Crystal; Symmetry; Case; Method; Result
intermetallic MgVRu2; No. 123; -; r²SCAN+rVV10; mean density of states in a window of roughly ±0.4 eV centred on E_F 0.675 states/eV per atom
intermetallic NbPt2Pd6; No. 12; (0 0 1) slab, 5.9 Å film; r²SCAN; electron work function 5.00 eV